Simulation summary

- Ca$_{2}$Pd$_{2}$Al (C2/c): DFT (r2SCAN) enthalpy of formation -0.79 eV/atom
- Heusler SmCu2In: DFT (r2SCAN) (remark: 4f moments left out) net magnetization 0.00 μB per atom